Simulation summary

1. Ta4Mo5 (I4/mmm): EAM (force field) lowest q = 0 optical phonon frequency ν_opt (minus sign if imaginary) 84.04 cm-1
2. cubic MgAgCuIn (F-43m, #216): PBEsol lowest q = 0 optical phonon frequency ν_opt (minus sign if imaginary) 92.44 cm-1
3. MgYNi2Si2 (P-3m1): MACE-MPA-0 (machine-learned potential) lowest q = 0 optical phonon frequency ν_opt (minus sign if imaginary) 85.69 cm-1
4. Sc3RhAu2 (P4/mmm): PET-OMat-S (machine-learned potential) lowest q = 0 optical phonon frequency ν_opt (minus sign if imaginary) 51.15 cm-1
5. tetragonal Rb2OsO4 (I-42m, #121): PBEsol lowest q = 0 optical phonon frequency ν_opt (minus sign if imaginary) 61.23 cm-1, one-third of the trace of the high-frequency dielectric tensor 2.496, long-wavelength refractive index n∞ averaged over polarisation directions 1.580
6. monoclinic Ba3Cu4Sb4 (C2/m, #12): PBEsol lowest q = 0 optical phonon frequency ν_opt (minus sign if imaginary) 33.19 cm-1
7. Cd2In2O5 (R3m): MACE-MPA-0 (machine-learned potential) lowest q = 0 optical phonon frequency ν_opt (minus sign if imaginary) 38.83 cm-1
8. monoclinic YInGaN3 (P21, #4): PBEsol lowest q = 0 optical phonon frequency ν_opt (minus sign if imaginary) 106.9 cm-1
9. orthorhombic GaAlBAs3 (Imm2, #44): PBEsol lowest q = 0 optical phonon frequency ν_opt (minus sign if imaginary) 74.52 cm-1
10. Ti2Ru3Sb2 (R3m): SevenNet-0 (machine-learned potential) lowest q = 0 optical phonon frequency ν_opt (minus sign if imaginary) 60.44 cm-1
11. cubic Y6Al2N (Fm-3m, #225): PBEsol lowest q = 0 optical phonon frequency ν_opt (minus sign if imaginary) 51.43 cm-1
12. hexagonal Sc4InGeC2 (P-6m2, #187): PBEsol lowest q = 0 optical phonon frequency ν_opt (minus sign if imaginary) 61.30 cm-1
13. monoclinic ScAlGe (C2/m, #12): PET-OMAD-S (machine-learned potential) lowest q = 0 optical phonon frequency ν_opt (minus sign if imaginary) 105.8 cm-1
14. Hf4SnS10 (C2/m): PET-OMAD-S+D3(BJ) (machine-learned potential) lowest q = 0 optical phonon frequency ν_opt (minus sign if imaginary) 38.06 cm-1
15. monoclinic Mg2PdAu8 (C2/m, #12): PET-OMAD-S (machine-learned potential) lowest q = 0 optical phonon frequency ν_opt (minus sign if imaginary) 59.75 cm-1
16. Sc5Ni4Zn (P4/mmm): PBEsol lowest q = 0 optical phonon frequency ν_opt (minus sign if imaginary) 61.86 cm-1